Computed values

Crystal & Space group & Case & Theory & Remark & Result \\
\hline
Sc4SnSe3 & Cmmm & (010) in-plane biaxial strain of -0.75% & rMS-RPBEl & - & D(E) averaged from about 0.2 eV below to about 0.2 eV above E_F 0.432 states/eV per atom \\
Mg5Y3 & I4/mmm & cell parameters taken from Mg5Sc3 & DFT-r2SCAN & - & D(E) averaged from about 0.2 eV below to about 0.2 eV above E_F 0.659 states/eV per atom \\
RuRh2Al3 & P4/mmm & - & vdW-DF-cx & - & D(E) averaged from about 0.2 eV below to about 0.2 eV above E_F 0.271 states/eV per atom \\
Fe3Pd3Mn2 & Pmmm & (001) in-plane biaxial strain of -1.6% & DFT-r2SCAN & not the ground state & D(E) averaged from about 0.2 eV below to about 0.2 eV above E_F 0.565 states/eV per atom; spin polarisation near the Fermi level -56.52 %; largest single-site spin moment (m_max) 3.957 μ_B; energy difference ΔE with respect to the unstrained lattice 5.089 meV/atom; mean in-plane stress σ_∥ (positive = tensile) -3.822 GPa \\
InAl3N3P & Cm & - & WC & - & D(E) averaged from about 0.2 eV below to about 0.2 eV above E_F 0.118 states/eV per atom \\
AgCo3Al4 & P4/mmm & - & WC & - & D(E) averaged from about 0.2 eV below to about 0.2 eV above E_F 0.489 states/eV per atom \\
ordered Hf0.5Zr0.5Al2 & F-43m & - & vdW-DF2 & - & D(E) averaged from about 0.2 eV below to about 0.2 eV above E_F 0.369 states/eV per atom \\
TaPCl & Cm & (001) in-plane biaxial strain of +2% & DFT-r2SCAN & - & D(E) averaged from about 0.2 eV below to about 0.2 eV above E_F 0.239 states/eV per atom \\
Ni4AuSn5 & P4/mmm & - & DFT-r2SCAN & doubtful & D(E) averaged from about 0.2 eV below to about 0.2 eV above E_F 0.544 states/eV per atom \\
MnFe & P-3m1 & - & DFT-PBEsol & - & D(E) averaged from about 0.2 eV below to about 0.2 eV above E_F 1.087 states/eV per atom \\
Pd3S & Cmcm & -1.5% uniaxial strain parallel to [100] & DFT-PBEsol & - & D(E) averaged from about 0.2 eV below to about 0.2 eV above E_F 0.370 states/eV per atom; energy difference ΔE with respect to the unstrained lattice 1.441 meV/atom; stress along the uniaxial loading direction (positive for tension) -2.199 GPa \\
BaCaRh4In2 & P2/m & +3.6% biaxial strain in the (001) plane & DFT (LDA) & - & D(E) averaged from about 0.2 eV below to about 0.2 eV above E_F 0.788 states/eV per atom \\